When the reaction Ru(acac)2(CO)2* → Ru(acac)2(CO)* + CO* on Ru(0001) precovered with 1.9 acac per nm² (1.59 nm² cell, acac: acetylacetonate) is calculated with optB88-vdW//rev-vdW-DF2 (remark: the same calculation in rev-vdW-DF2 missed its lab check on clean surfaces' barriers; the saddle has no imaginary mode on a rigid slab), the barrier height from the adsorbed reactant to the transition state is 0.52 eV. When H atom transfer from adsorbed CH3N(CH2)CCH2 to the Si-terminated NiSi2(111) surface, leaving CH2CN(CH2)CH2* is calculated with r²SCAN+rVV10//rev-vdW-DF2 (remark: the same calculation in rev-vdW-DF2 missed its lab check; the barrier may be too low, as DFT didn't follow the whole path), the barrier height from the adsorbed reactant to the transition state is 0.89 eV. When the reaction CH3NC(CH3)NCH2* → CH3CNCH3* + CH2N* on Al-terminated θ-CuAl2(001) is calculated with r²SCAN+rVV10//rev-vdW-DF2 (remark: the same calculation in rev-vdW-DF2 missed its lab check), the barrier height from the adsorbed reactant to the transition state is 1.10 eV and the apparent activation energy relative to the gas-phase reactant is -2.71 eV. We ran optB88-vdW//rev-vdW-DF2 on the reaction CH2CNCH2* → CH2CN* + CH2* on Si-terminated IrSi(011) (axes b < a < c) (remark: the same calculation in rev-vdW-DF2 missed its lab check) and found that its barrier height from the adsorbed reactant to the transition state is 0.77 eV. When SiF2CH3* → SiFCH3* + F* on Ni/Si-terminated NiSi(111) is calculated with rev-vdW-DF2 (remark: this method missed its lab check), the barrier height from the adsorbed reactant to the transition state is 0.61 eV. When B2* → 2 B* on Rh(211) is calculated with r²SCAN+rVV10//rev-vdW-DF2 (remark: the same calculation in rev-vdW-DF2 missed its lab check; the slab's lower magnetic state isn't used), the barrier height from the adsorbed reactant to the transition state is 0.47 eV. We ran optB88-vdW//rev-vdW-DF2 on the reaction SiCl2OC(CH3)(CHC(CH3)(O))* → acac* + SiCl2* on Si-terminated MnP-type RhSi(011) (axes b < a < c) (acac: acetylacetonate) (remark: the same calculation in rev-vdW-DF2 missed its lab check; the saddle has no imaginary mode on a rigid slab) and found that its barrier height from the adsorbed reactant to the transition state is 0.96 eV. When C6H6* → cyclo[CCHCHCHCHCH]* + H* on the Ir(211) surface is calculated with rev-vdW-DF2 (remark: this method missed its lab check), the barrier height from the adsorbed reactant to the transition state is 1.18 eV and the apparent activation energy relative to the gas-phase reactant is -1.49 eV. When the dissociation of adsorbed NO into adsorbed N and O on Ni(111) is calculated with optB88-vdW//rev-vdW-DF2 (remark: the same calculation in rev-vdW-DF2 missed its lab check), the barrier height from the adsorbed reactant to the transition state is 1.30 eV. We ran optB88-vdW//rev-vdW-DF2 on splitting of CCHC(O)CHCC* into co-products CCCHCO* and CHC* on the (110) face of molybdenum (remark: the same calculation in rev-vdW-DF2 missed its lab check) and found that its barrier height from the adsorbed reactant to the transition state is 1.12 eV. We ran rev-vdW-DF2 on the reaction Ti(cyclo[CCHCHCHCHCH])* → Ti* + cyclo[CCHCHCHCHCH]* on Si-terminated C54-TiSi2(111) (remark: this method missed its lab check; only an estimate, as no saddle converged) and found that its barrier height from the adsorbed reactant to the transition state is 1.08 eV. When the reaction CH3C* → CH3* + C* on Si-terminated NbSi2(10-12) is calculated with rev-vdW-DF2 (remark: this method missed its lab check; the surface itself rearranges), the barrier height from the adsorbed reactant to the transition state is 2.15 eV. We ran rev-vdW-DF2 on the reaction Al(N(CH3)2)(CH3)* → Al(N(CH3)2)* + CH3* on Al-terminated Al3Ti(110) (remark: this method missed its lab check) and found that its barrier height from the adsorbed reactant to the transition state is 1.17 eV. We ran RPBE//rev-vdW-DF2 on the Ti(CH3)(NH3)Cl3* fragmentation step giving Ti(NH3)Cl3* + CH3* on a TiN(100) slab with an N/Ti mixed termination and found that its barrier height from the adsorbed reactant to the transition state is 1.30 eV. We ran optB88-vdW//rev-vdW-DF2 on the reaction SiOH* → OH* + Si* on Si-terminated hexagonal MoSi2(10-11) (remark: the same calculation in rev-vdW-DF2 missed its lab check) and found that its barrier height from the adsorbed reactant to the transition state is 0.86 eV. When the decomposition of adsorbed Al(CH3CH(CH2)CH3)3I to adsorbed Al(CH3CH(CH2)CH3)3 and adsorbed I on Al3Sc(111) terminated by both Al and Sc is calculated with optB88-vdW//rev-vdW-DF2 (remark: the same calculation in rev-vdW-DF2 missed its lab check; an adsorbate has partly split), the barrier height from the adsorbed reactant to the transition state is 0.19 eV.